Simulation summary

Q: What does DFT (r2SCAN) give for Si: the Si(001) surface with 2 C and 1 O added, structure 62cd98?
A: The energy change from the start is -1.44 eV.

Q: What does DFT (r2SCAN) give for HfO2: monoclinic HfO2 with 2 Ta added, and 2 Hf and 1 O removed, in charge state +2, structure a852cc?
A: The energy change from the start is -0.58 eV.